DFT results

compound, method, remark, BDE(0 K) [eV]
gas-phase dissociation GeH2(iBu) → GeH(iBu) + H, CCSD(T)//ωB97X-D3(BJ), not checked against measurements, 2.39
gas-phase dissociation Rh(MeCp)(C2H4)2 → Rh(C2H4)2 + MeCp, B2GP-PLYP-D3(BJ)//ωB97X-D3(BJ), not checked against measurements, 3.83
SiH2 + F channel of gas-phase SiH2F dissociation, PBE0-D3(BJ)//ωB97X-D3(BJ), not checked against measurements, 5.42
the gas-phase dissociation RhO(OH) → RhO + OH, PBE0-D3(BJ)//ωB97X-D3(BJ), not checked against measurements, 3.04